Simulation summary

At the HSE06 level, trigonal Cr2TiW2N5 in #156 shows a theoretical VBM–CBM gap of 0.00 eV.

According to LDA, tetragonal V3MoC4 in #123 has an electronic DOS in a window of about ±0.4 eV centered on the Fermi energy of 0.578 states/eV per atom.

According to r²SCAN, rhombohedral ordered Zr0.5Ti0.5PdSi in #160 (biaxially strained by +2.4% in the (11-20) plane) has an onset of the high-absorption region (α ≥ 10/μm) of 1.564 eV, an optical reflectivity at a wavelength of 589 nm of 56.56 %, a n(589 nm) of 5.522, a k at 589 nm of 2.883, a n(193 nm) of 1.604 and a k at 193 nm of 2.691.

According to LDA, tetragonal ZrCuSiP in #129 has an electronic DOS in a window of about ±0.2 eV centered on the Fermi energy of 0.177 states/eV per atom.

At the PET-OMat-S (machine-learned potential) level, orthorhombic TiTa2NiSi4 in #25 shows a K0 of 160 GPa.

At the r²SCAN level, triclinic ordered CuIn0.5Al0.5S0.5Se1.5 in #1 shows a volume of 22.2 A^3/atom.

According to PBEsol, monoclinic ordered Ba0.5Sr0.5GeSe2 in #10 (remark: doubtful) has a hole conductivity effective mass (directional harmonic mean) of 0.559 m0.

At the PBEsol+DMFT level, monoclinic H4NiO2F2 in #12 shows a maximum long-time d-shell magnetic moment in the paramagnetic phase of 1.911 μB and a maximum instantaneous local moment of a d shell of 1.933 μB.

At the PBEsol level, monoclinic Pt4CoCu5 in #12 shows a volume of 12.9 A^3/atom.

According to HSE06, NbW4Mo5 in P4/mmm has a volume of 15.8 A^3/atom.

At the HLE17 level, Zr2HfS2Se4 in P3m1 (+1.5% biaxial strain in the (0001) plane, other dimensions held) shows a theoretical VBM–CBM gap of 0.88 eV.

According to r2SCAN-L, trigonal ordered Ba0.5Sr0.5RhO3 in #156 (+3.6% biaxial strain in (0001), no Poisson relaxation) has a theoretical VBM–CBM gap of 0.00 eV.

At the r²SCAN level, tetragonal ScPt5Sb in #123 (at 1.5 GPa) shows a volume of 17.2 A^3/atom.

At the SG4 level, monoclinic C3H9IPb in #11 (remark: doubtful: it includes the strain energy of another functional's geometry) shows a heat of formation of -0.06 eV/atom.

At the PBEsol level, orthorhombic ordered Zn3Ga0.5Al0.5 in #65 (ordered Cmmm structure) shows a density ρ of 6.832 g/cm³, an average nearest-neighbor distance of 2.732 Å, a length of lattice vector a of 5.469 Å, a b-axis length of 16.70 Å and a length of lattice vector c of 7.807 Å.

According to vdW-DF-C09, triclinic AsF4 in #1 (remark: doubtful) has a hole conductivity effective mass (directional harmonic mean) of 5.504 m0.

According to PBEsol, BaSb2O6 in P-31m (remark: without LO-TO splitting) has an ω_max(Γ) of 643 1/cm.

At the PBEsol level, ZrV2Te4 in Cm shows a magnetic moment per atom of 0.01 μ_B/atom.

At the PBEsol level, MnNi4Au in P-1 (on the lattice of MnPd4Au) shows an average nearest-neighbor distance of 2.641 Å and an average distance from the Ni site to its 12 nearest neighbors of 2.753 Å.

At the r²SCAN level, triclinic ordered CsAl0.5Ga0.5C2O6 in #2 (ε_[100] = -2%, uniaxial) shows a d_max from Cs to its first coordination shell of 3.077 Å and an average strain perpendicular to the loading direction of 0.575 %.

According to PET-OMat-S (machine-learned potential), trigonal CsHgAlCl6 in #149 (remark: without LO-TO splitting) has an ω_max(Γ) of 333 1/cm.

According to r2SCAN+SOC, rhombohedral CaZrN2 in #166 has a theoretical VBM–CBM gap of 0.81 eV.

At the HSE06 level, tetragonal GdAu6Si2 in #123 shows a heat of formation of -0.35 eV/atom.

According to r²SCAN, a sheet of SnHfS2Se2 has a CBM depth below vacuum of 6.20 eV.